{"compound": "a-InGaZnO₄", "system": "O atom (neighbours Zn at 1.90 Å (which has 4 O), Zn at 1.94 Å (4 O), Zn at 1.98 Å (4 O), In at 2.12 Å (4 O); 2.99 Å from the defect) at an O vacancy (charge +1; the missing O was bonded to 3 In; nearest metals In at 1.9 Å, In at 2.0 Å, In at 2.2 Å, Zn at 3.1 Å and In at 3.2 Å)", "method": "LAK on r2SCAN geometries", "remark": "not checked against measurements; a learned potential made the glass; it may ionize in a larger cell; this form is never the stable one in HSE06", "¹⁷O isotropic hyperfine coupling constant [MHz]": -70.4, "principal value of A(¹⁷O) with the smallest magnitude [MHz]": -57.7, "¹⁷O HFC tensor principal value of intermediate magnitude [MHz]": -57.9, "¹⁷O hyperfine principal value (largest in magnitude) [MHz]": -95.7}